* Co7Pd (No. 225): r2SCAN mean atomic volume 11.5 Å³/atom
* Li5Al2CrNb2O10 (No. 166): r2SCAN mean atomic volume 8.8 Å³/atom
* SnV2O5 (Pmmn): r2SCAN+U+rVV10 mean atomic volume 12.4 Å³/atom
* VCuSi (I4/mmm): r2SCAN mean atomic volume 12.6 Å³/atom
* Mg3W5Ag2 (No. 129): r2SCAN mean atomic volume 17.2 Å³/atom
* InZrTaN4 (No. 160): r2SCAN mean atomic volume 13.5 Å³/atom
* Pb3O2 (No. 129): r2SCAN+rVV10 mean atomic volume 23.4 Å³/atom
* ScIn3S6 (No. 141): r2SCAN+rVV10 mean atomic volume 23.4 Å³/atom
* Bi2Sn2O5 (No. 166): r2SCAN+rVV10 mean atomic volume 16.9 Å³/atom
* ZnBeSe2 (No. 92): r2SCAN+rVV10 mean atomic volume 20.5 Å³/atom
* Fe7Co3Al10 (No. 123): r2SCAN mean atomic volume 12.2 Å³/atom
* Ge2MoN4 (No. 194): r2SCAN mean atomic volume 11.5 Å³/atom
* RhMo2Te4 (No. 2): r2SCAN+rVV10 mean atomic volume 25.0 Å³/atom
* CaSiP2 (No. 122): r2SCAN mean atomic volume 21.6 Å³/atom
* LaYHfSe5 (P4/nmm): r2SCAN+rVV10 mean atomic volume 27.6 Å³/atom
* Si3As2 (No. 194): r2SCAN mean atomic volume 37.1 Å³/atom